Relaxed structures from a DFT study of the etch step *GaCl + Cl2(g) → *GaCl-Cl + Cl (on 1 As), where Cl is shared with Ga (Cl2 splitting its Cl-Cl bond; once the site has reacted with 1 Cl2) on bare GaAs(110)

They can include metastable forms, forms that only their symmetry keeps from distorting, and reference structures, such as a clean host or a free molecule. Many lattices were held, and may come from another functional. Learned potentials proposed many of the starting structures, and made any amorphous part.

A slab (30 As, 4 Cl and 30 Ga atoms), relaxed in r2SCAN+rVV10 with the first 24 atoms held:
64
Lattice="11.9803 0 0 0 11.2952 0 0 0 25" pbc="T T F"
As 1.997 1.584 6
As 5.99 1.583 6.001
As 9.984 1.584 6
As 1.997 7.231 6
As 5.99 7.231 6
As 9.984 7.231 6
Ga 0 0.397 6.671
Ga 3.993 0.396 6.671
Ga 7.987 0.396 6.671
Ga 0 6.044 6.671
Ga 3.993 6.044 6.671
Ga 7.987 6.044 6.671
Ga 1.996 2.787 8.159
Ga 5.99 2.787 8.159
Ga 9.984 2.787 8.159
As 0 4.211 8.239
As 3.993 4.21 8.239
As 7.987 4.21 8.239
Ga 1.997 8.434 8.158
Ga 5.99 8.434 8.159
Ga 9.984 8.434 8.158
As 0 9.858 8.238
As 3.993 9.858 8.238
As 7.987 9.858 8.238
As 2.02 1.376 10.194
As 5.968 1.375 10.194
As 9.985 1.417 10.242
Ga 0.004 5.675 10.22
Ga 3.986 5.702 10.198
Ga 7.971 5.672 10.22
As 9.978 7.085 10.221
Ga 0 11.281 10.246
Ga 7.991 11.281 10.245
As 1.998 7.127 10.263
As 5.978 7.125 10.263
Ga 3.992 11.168 10.344
Ga 2.005 2.891 12.096
Ga 5.984 2.889 12.097
As 8.003 4.244 12.204
As 11.962 4.242 12.201
As 3.994 4.274 12.175
As 0.045 9.759 12.203
As 7.935 9.76 12.203
Ga 9.981 2.795 12.283
Ga 9.979 8.368 12.332
Ga 2.177 8.455 12.395
Ga 5.805 8.453 12.393
As 3.991 10.111 12.53
Ga 8.178 0.208 13.787
Ga 11.774 0.209 13.783
Ga 0.044 6.014 13.858
Ga 7.941 6.017 13.86
Ga 3.991 5.82 14.059
As 1.847 1.593 14.223
As 6.126 1.592 14.227
As 9.977 1.601 14.529
As 2.029 7.195 14.516
As 5.955 7.196 14.515
As 9.984 7.18 14.496
Ga 3.984 1.821 15.47
Cl 0.811 3.111 15.498
Cl 7.164 3.105 15.505
Cl 3.987 4.086 15.891
Cl 3.978 0.809 17.35

A slab (30 As, 4 Cl and 30 Ga atoms), relaxed in r2SCAN+rVV10 with the first 24 atoms held:
64
Lattice="11.9803 0 0 0 11.2952 0 0 0 25" pbc="T T F"
As 1.997 1.584 6
As 5.99 1.583 6.001
As 9.984 1.584 6
As 1.997 7.231 6
As 5.99 7.231 6
As 9.984 7.231 6
Ga 0 0.397 6.671
Ga 3.993 0.396 6.671
Ga 7.987 0.396 6.671
Ga 0 6.044 6.671
Ga 3.993 6.044 6.671
Ga 7.987 6.044 6.671
Ga 1.996 2.787 8.159
Ga 5.99 2.787 8.159
Ga 9.984 2.787 8.159
As 0 4.211 8.239
As 3.993 4.21 8.239
As 7.987 4.21 8.239
Ga 1.997 8.434 8.158
Ga 5.99 8.434 8.159
Ga 9.984 8.434 8.158
As 0 9.858 8.238
As 3.993 9.858 8.238
As 7.987 9.858 8.238
Ga 7.997 0.01 10.219
Ga 11.97 0.009 10.222
As 1.999 1.431 10.226
As 5.982 1.428 10.225
As 9.983 1.448 10.242
As 9.979 7.035 10.2
As 1.994 7.083 10.233
As 5.982 7.081 10.232
Ga 0.005 5.63 10.252
Ga 3.986 5.644 10.263
Ga 7.971 5.629 10.252
Ga 3.989 11.284 10.261
As 7.992 9.777 12.134
As 11.965 9.776 12.137
Ga 2.041 2.923 12.185
Ga 5.93 2.921 12.185
Ga 9.978 2.794 12.321
As 7.986 4.235 12.289
As 11.969 4.236 12.288
As 3.986 4.362 12.344
Ga 9.976 8.347 12.267
Ga 2.024 8.384 12.343
Ga 5.952 8.384 12.34
As 3.988 9.88 12.264
Ga 8.201 0.224 13.726
Ga 11.763 0.219 13.736
Ga 0.03 6.095 13.871
Ga 7.943 6.093 13.871
As 1.94 1.308 14.069
As 6.04 1.305 14.071
Ga 3.984 5.937 14.32
Ga 3.987 11.211 14.326
As 9.981 1.579 14.545
As 1.969 7.328 14.515
As 6.002 7.327 14.512
As 9.976 7.26 14.474
Cl 1.467 2.473 15.849
Cl 6.517 2.469 15.852
Cl 3.996 4.716 16.135
Cl 3.992 10.2 16.219

A slab (30 As, 4 Cl and 30 Ga atoms), relaxed in r2SCAN+rVV10 with the first 24 atoms held:
64
Lattice="11.9803 0 0 0 11.2952 0 0 0 25" pbc="T T F"
As 1.997 1.584 6
As 5.99 1.583 6.001
As 9.984 1.584 6
As 1.997 7.231 6
As 5.99 7.231 6
As 9.984 7.231 6
Ga 0 0.397 6.671
Ga 3.993 0.396 6.671
Ga 7.987 0.396 6.671
Ga 0 6.044 6.671
Ga 3.993 6.044 6.671
Ga 7.987 6.044 6.671
Ga 1.996 2.787 8.159
Ga 5.99 2.787 8.159
Ga 9.984 2.787 8.159
As 0 4.211 8.239
As 3.993 4.21 8.239
As 7.987 4.21 8.239
Ga 1.997 8.434 8.158
Ga 5.99 8.434 8.159
Ga 9.984 8.434 8.158
As 0 9.858 8.238
As 3.993 9.858 8.238
As 7.987 9.858 8.238
As 1.993 1.426 10.227
As 5.985 1.378 10.186
As 9.991 1.426 10.231
Ga 0.002 5.656 10.229
Ga 3.993 5.656 10.241
Ga 7.98 5.659 10.237
As 1.994 7.097 10.245
As 9.984 7.091 10.235
Ga 8.011 11.282 10.23
As 5.985 7.106 10.262
Ga 0.003 11.277 10.253
Ga 3.963 11.267 10.259
Ga 6.002 2.857 12.111
As 0.008 4.209 12.195
As 3.976 4.201 12.243
As 8.007 4.214 12.236
As 7.979 9.856 12.211
Ga 1.986 2.757 12.303
Ga 10.004 2.789 12.289
Ga 2.012 8.435 12.342
Ga 9.993 8.427 12.323
As 0.003 9.876 12.275
As 3.982 9.912 12.283
Ga 5.951 8.441 12.378
Ga 11.976 0.442 13.836
Ga 3.991 6.035 13.829
Ga 7.963 6.049 13.819
Ga 11.971 6.029 13.773
Ga 8.239 0.248 13.909
As 5.885 1.302 14.126
Ga 3.652 0.044 14.263
As 1.921 1.702 14.501
As 10.021 1.695 14.505
As 1.976 7.204 14.484
As 5.979 7.228 14.522
As 9.982 7.219 14.474
Cl 6.002 2.91 15.621
Cl 7.091 10.769 15.809
Cl 3.714 10.083 16.039
Cl 8.103 9.36 17.196

A slab (30 As, 4 Cl and 30 Ga atoms), relaxed in r2SCAN+rVV10 with the first 24 atoms held:
64
Lattice="11.9803 0 0 0 11.2952 0 0 0 25" pbc="T T F"
As 1.997 1.584 6
As 5.99 1.583 6.001
As 9.984 1.584 6
As 1.997 7.231 6
As 5.99 7.231 6
As 9.984 7.231 6
Ga 0 0.397 6.671
Ga 3.993 0.396 6.671
Ga 7.987 0.396 6.671
Ga 0 6.044 6.671
Ga 3.993 6.044 6.671
Ga 7.987 6.044 6.671
Ga 1.996 2.787 8.159
Ga 5.99 2.787 8.159
Ga 9.984 2.787 8.159
As 0 4.211 8.239
As 3.993 4.21 8.239
As 7.987 4.21 8.239
Ga 1.997 8.434 8.158
Ga 5.99 8.434 8.159
Ga 9.984 8.434 8.158
As 0 9.858 8.238
As 3.993 9.858 8.238
As 7.987 9.858 8.238
Ga 7.997 0 10.23
As 1.988 1.44 10.243
As 5.974 1.406 10.188
As 9.989 1.432 10.244
Ga 3.997 5.647 10.241
Ga 7.983 5.658 10.235
As 1.994 7.065 10.213
As 9.989 7.08 10.231
Ga 11.972 5.63 10.251
As 5.985 7.098 10.253
Ga 0.005 11.279 10.254
Ga 3.965 11.281 10.251
Ga 5.954 2.869 12.145
As 7.978 4.218 12.226
Ga 2.051 8.437 12.243
As 7.983 9.831 12.204
Ga 1.994 2.755 12.347
Ga 9.978 2.794 12.314
As 0.002 4.212 12.257
As 3.944 4.254 12.254
Ga 9.988 8.414 12.314
As 0.013 9.84 12.265
As 4.001 9.923 12.276
Ga 5.947 8.429 12.361
Ga 8.177 0.321 13.789
Ga 0.028 0.4 13.826
Ga 7.912 6.031 13.817
Ga 11.911 6.076 13.803
Ga 3.985 5.996 13.963
As 5.963 1.327 14.062
Ga 3.745 0.059 14.28
As 10.024 1.62 14.514
As 1.944 1.653 14.532
As 9.91 7.235 14.482
As 1.896 7.334 14.488
As 5.967 7.268 14.529
Cl 6.263 2.844 15.625
Cl 2.806 5.163 15.913
Cl 4.007 10.11 16.048
Cl 3.359 3.628 17.424

A slab (30 As, 4 Cl and 30 Ga atoms), relaxed in r2SCAN+rVV10 with the first 24 atoms held:
64
Lattice="11.9803 0 0 0 11.2952 0 0 0 25" pbc="T T F"
As 1.997 1.584 6
As 5.99 1.583 6.001
As 9.984 1.584 6
As 1.997 7.231 6
As 5.99 7.231 6
As 9.984 7.231 6
Ga 0 0.397 6.671
Ga 3.993 0.396 6.671
Ga 7.987 0.396 6.671
Ga 0 6.044 6.671
Ga 3.993 6.044 6.671
Ga 7.987 6.044 6.671
Ga 1.996 2.787 8.159
Ga 5.99 2.787 8.159
Ga 9.984 2.787 8.159
As 0 4.211 8.239
As 3.993 4.21 8.239
As 7.987 4.21 8.239
Ga 1.997 8.434 8.158
Ga 5.99 8.434 8.159
Ga 9.984 8.434 8.158
As 0 9.858 8.238
As 3.993 9.858 8.238
As 7.987 9.858 8.238
As 1.991 1.422 10.23
As 5.986 1.383 10.179
As 9.996 1.42 10.23
Ga 0.003 5.644 10.24
Ga 3.981 5.666 10.232
Ga 7.994 5.673 10.224
As 1.987 7.102 10.247
As 5.987 7.102 10.25
As 9.997 7.094 10.238
Ga 8.01 11.285 10.232
Ga 0.008 11.266 10.267
Ga 3.966 11.269 10.261
Ga 5.984 2.885 12.091
As 0.006 4.184 12.218
As 3.959 4.208 12.208
As 8.002 4.224 12.2
As 8.004 9.839 12.231
Ga 1.991 2.728 12.322
Ga 9.981 2.78 12.286
Ga 10.03 8.426 12.33
As 0.009 9.902 12.304
As 3.984 9.89 12.288
Ga 1.988 8.434 12.352
Ga 5.964 8.437 12.355
Ga 8.222 0.342 13.809
Ga 4.004 6.015 13.804
Ga 7.974 6.027 13.801
Ga 11.976 6.007 13.798
As 5.997 1.36 14.023
Ga 11.972 0.307 14.082
Ga 3.807 0.15 14.178
As 1.968 1.673 14.515
As 10.009 1.705 14.514
As 1.996 7.17 14.477
As 5.991 7.212 14.493
As 9.979 7.199 14.478
Cl 6.101 2.845 15.648
Cl 4.317 10.285 16.133
Cl 11.721 10.257 16.147
Cl 1.925 10.147 16.418

A slab (30 As, 4 Cl and 30 Ga atoms), relaxed in r2SCAN+rVV10 with the first 24 atoms held:
64
Lattice="11.9803 0 0 0 11.2952 0 0 0 25" pbc="T T F"
As 1.997 1.584 6
As 5.99 1.583 6.001
As 9.984 1.584 6
As 1.997 7.231 6
As 5.99 7.231 6
As 9.984 7.231 6
Ga 0 0.397 6.671
Ga 3.993 0.396 6.671
Ga 7.987 0.396 6.671
Ga 0 6.044 6.671
Ga 3.993 6.044 6.671
Ga 7.987 6.044 6.671
Ga 1.996 2.787 8.159
Ga 5.99 2.787 8.159
Ga 9.984 2.787 8.159
As 0 4.211 8.239
As 3.993 4.21 8.239
As 7.987 4.21 8.239
Ga 1.997 8.434 8.158
Ga 5.99 8.434 8.159
Ga 9.984 8.434 8.158
As 0 9.858 8.238
As 3.993 9.858 8.238
As 7.987 9.858 8.238
Ga 8.001 0.009 10.22
Ga 11.969 0.009 10.22
As 2.001 1.427 10.223
As 5.984 1.424 10.219
As 9.984 1.449 10.243
As 9.982 7.037 10.2
As 1.998 7.083 10.234
As 5.986 7.081 10.233
Ga 0.007 5.631 10.251
Ga 3.99 5.643 10.268
Ga 7.976 5.628 10.251
Ga 3.991 11.282 10.26
As 7.998 9.782 12.138
As 11.967 9.778 12.136
Ga 2.045 2.922 12.178
Ga 5.931 2.912 12.177
Ga 9.978 2.793 12.324
As 7.985 4.23 12.285
As 11.971 4.234 12.286
Ga 9.98 8.345 12.271
Ga 2.027 8.389 12.341
Ga 5.961 8.386 12.34
As 3.994 9.881 12.266
As 3.991 4.36 12.35
Ga 8.207 0.222 13.74
Ga 11.767 0.221 13.734
Ga 0.035 6.094 13.864
Ga 7.946 6.089 13.864
As 1.943 1.312 14.067
As 6.045 1.306 14.069
Ga 3.99 5.942 14.328
Ga 3.99 11.212 14.328
As 1.972 7.33 14.51
As 6.011 7.328 14.51
As 9.98 7.253 14.473
As 9.988 1.581 14.55
Cl 1.47 2.507 15.826
Cl 6.512 2.522 15.817
Cl 3.992 4.752 16.164
Cl 3.982 10.2 16.22
